PuAu5 in P6/mmm / PBEsol / S-wave velocity of the polycrystalline material 1.480 km s⁻¹ / Debye temperature from elastic constants 182.7 K